Simulation summary

| Formula | Case | Method | Remark | Initial-state O 1s binding-energy shift (relative to its element's mean in the defect-free film) [eV] | Initial-state O 1s binding-energy shift (relative to the same atom without the defect) [eV] |
|---|---|---|---|---|---|
| amorphous InGaZnO4 of low density (4.75 g/cm³) | O atom (neighbours Ga at 1.83 Å (which has 4 O), Zn at 1.98 Å (4 O), In at 2.18 Å (3 O); 3.72 Å from the defect) at an O vacancy (charge 0; the missing O was bonded to 3 In; nearest metals In at 1.9 Å, In at 2.0 Å, In at 3.0 Å, Zn at 3.3 Å and In at 3.6 Å) | r2SCAN | not checked against measurements; a learned potential made the glass; with the core hole its sign may differ | -0.35 | -0.26 |
| indium gallium oxide (amorphous, 1 In per 1 Ga) | O atom (of a hydroxyl; neighbours In at 2.23 Å (which has 5 O), In at 2.27 Å (6 O), In at 2.43 Å (6 O); H at 0.980 Å; 0.98 Å from the defect) at an O vacancy holding two H (charge +2; as one H on metal and a hydroxyl; the missing O was bonded to 2 In and 1 Ga; nearest metals Ga at 1.9 Å, In at 2.3 Å, In at 2.3 Å, Ga at 3.6 Å and In at 3.7 Å) | r2SCAN | not checked against measurements; a learned potential made the glass; without the cell's charged background, about 0.2 eV higher per unit of positive charge; with the core hole its sign may differ | 1.03 | 1.50 |
| amorphous In-Ga-Zn oxide (In:Ga:Zn = 2:1:1) | O atom (neighbours In at 2.05 Å (which has 4 O), In at 2.07 Å (5 O), In at 2.12 Å (5 O); 2.22 Å from the defect) at an O vacancy (charge +2; the missing O was bonded to 2 In and 2 Ga; nearest metals In at 2.2 Å, In at 2.5 Å, Ga at 2.5 Å, Ga at 2.6 Å and In at 3.0 Å) | r2SCAN | not checked against measurements; a learned potential made the glass; includes a lasting rearrangement of the glass; without the cell's charged background, about 0.2 eV higher per unit of positive charge; with the core hole its sign may differ | 0.17 | 0.58 |
| amorphous oxide with a metal composition of In:Ga:Zn = 4:2:3 | O atom (bonded to 2 In, 1 Ga and 1 Zn; 3.20 Å from the defect) at an O vacancy holding one H (charge +1; as H on metal; the missing O was bonded to 1 In, 1 Ga and 1 Zn; nearest metals Ga at 1.9 Å, Zn at 2.3 Å, In at 2.6 Å, Zn at 3.0 Å and In at 3.5 Å) | r2SCAN | not checked against measurements; a learned potential made the glass; without the cell's charged background, about 0.2 eV higher per unit of positive charge; with the core hole its sign may differ | 0.46 | 0.19 |
| indium gallium oxide (amorphous, 3 In per 1 Ga) | O atom (bonded to 4 In; 3.75 Å from the defect) at an O vacancy (charge 0; the missing O was bonded to 3 In and 1 Ga; nearest metals Ga at 1.5 Å, In at 1.8 Å, In at 2.4 Å, In at 3.3 Å and Ga at 3.3 Å) | r2SCAN | not checked against measurements; a learned potential made the glass; with the core hole its sign may differ | -0.24 | 0.07 |
| amorphous oxide with a metal composition of In:Ga:Zn = 1:1:2 | O atom (bonded to 1 Ga and 2 Zn; 3.34 Å from the defect) at an O vacancy holding two H (charge +2; as one H on metal and a hydroxyl; the missing O was bonded to 2 In and 2 Zn; nearest metals In at 2.0 Å, Zn at 2.5 Å, In at 2.8 Å, Zn at 3.1 Å and Zn at 3.5 Å) | r2SCAN | not checked against measurements; a learned potential made the glass; without the cell's charged background, about 0.2 eV higher per unit of positive charge; with the core hole its sign may differ | -0.28 | 0.00 |
| amorphous oxide with a metal composition of In:Ga:Zn = 3:1:1 | O atom (bonded to 2 In and 1 Ga; 2.83 Å from the defect) at an O vacancy holding one H (charge +1; as H on metal; the missing O was bonded to 2 In, 1 Ga and 1 Zn; nearest metals Ga at 1.9 Å, In at 2.4 Å, In at 2.5 Å, Zn at 2.6 Å and In at 3.4 Å) | r2SCAN | not checked against measurements; a learned potential made the glass; without the cell's charged background, about 0.2 eV higher per unit of positive charge; with the core hole its sign may differ | 0.21 | -0.05 |
| amorphous oxide with a metal composition of In:Ga:Zn = 5:1:6 | O atom (bonded to 3 In and 1 Ga; 3.99 Å from the defect) at interstitial H (charge -1; as H on metal; nearest metals Zn at 1.7 Å, Zn at 1.8 Å, In at 2.6 Å, In at 2.9 Å and Ga at 3.0 Å) | r2SCAN | not checked against measurements; a learned potential made the glass; usually not the lowest form at this charge; without the cell's charged background, about 0.2 eV higher per unit of positive charge; with the core hole its sign may differ | 0.01 | 0.07 |
| a-Ga₂O₃ | O atom (bonded to 3 Ga; 3.18 Å from the defect) at interstitial H (charge +1; as a hydroxyl; nearest metals Ga at 2.4 Å, Ga at 2.6 Å, Ga at 2.6 Å, Ga at 3.1 Å and Ga at 3.4 Å) | r2SCAN | not checked against measurements; a learned potential made the glass; includes a lasting rearrangement of the glass; without the cell's charged background, about 0.2 eV higher per unit of positive charge; with the core hole its sign may differ | 0.11 | 0.06 |
| amorphous oxide with a metal composition of In:Ga:Zn = 2:3:1 | O atom (bonded to 1 Ga and 3 Zn; 2.95 Å from the defect) at interstitial H (charge +1; as a hydroxyl; nearest metals Ga at 2.4 Å, In at 2.4 Å, Zn at 2.5 Å, Ga at 2.6 Å and Ga at 2.9 Å) | r2SCAN | not checked against measurements; a learned potential made the glass; without the cell's charged background, about 0.2 eV higher per unit of positive charge; with the core hole its sign may differ | 0.62 | 0.00 |
| amorphous oxide with a metal composition of In:Ga:Zn = 1:2:1 | O atom (bonded to 1 In and 2 Ga; 3.81 Å from the defect) at interstitial H (charge +1; as a hydroxyl; nearest metals Zn at 2.4 Å, Ga at 2.4 Å, In at 2.4 Å, Ga at 2.8 Å and In at 2.8 Å) | r2SCAN | not checked against measurements; a learned potential made the glass; without the cell's charged background, about 0.2 eV higher per unit of positive charge; with the core hole its sign may differ | 0.38 | 0.05 |
| amorphous In-Ga-Zn oxide (In:Ga:Zn = 1:3:2) | O atom (of a hydroxyl; neighbours Ga at 1.89 Å (which has 4 O), Zn at 2.19 Å (5 O); H at 0.966 Å; 0.97 Å from the defect) at interstitial H (charge -1; as a hydroxyl; nearest metals Ga at 2.4 Å, Zn at 2.7 Å, Ga at 2.9 Å, In at 3.1 Å and In at 3.2 Å) | r2SCAN | not checked against measurements; a learned potential made the glass; metals trap two of the electrons, and in HSE06 such forms are almost never as stable as charge +1; includes a lasting rearrangement of the glass; without the cell's charged background, about 0.2 eV higher per unit of positive charge; with the core hole its sign may differ | -0.21 | 0.11 |